Computed values

LaPt2GaSi (P4/nmm)
functional: r2SCAN
La-site Vzz: 2.79 ×10²¹ V/m²
ηQ(La): 0.00
La quadrupolar coupling magnitude: 13.9 MHz
highest ν_NQR(La): 2.98 MHz
Ga-site Vzz: -2.63 ×10²¹ V/m²
ηQ(Ga): 0.00

Cu4AuSi (Imma)
functional: r2SCAN
spectral width of the hyperbolic regime: 0.00 eV
average interband contribution to Im(ε) in the 800–2500 nm range: 45